Computed values

| Formula | Symmetry | Functional | Electron effective mass m* [m_e] |
|---|---|---|---|
| Rb4ICl3 | Pm-3m | PBE+D3 | 0.42 |